First-principles data

formula & system & method & remark & energy of the transition state relative to the gas-phase reactant [eV] & energy of the transition state less that on the clean surface, both relative to the gas [eV] \\
\hline
reaction MoCp(CO)2(NO)* → Mo(cyclo[CCHCHCHCH])(CO)2(NO)* + H* on Mo(110) precovered with 11.4 H per nm² & supercell area of 1.75 nm² & r2SCAN+rVV10//rev-vdW-DF2 & the same calculation in rev-vdW-DF2 missed its lab check on clean surfaces' barriers; the barrier may be too high, as the path starts above the reactants' lowest state & -3.99 & 0.72 \\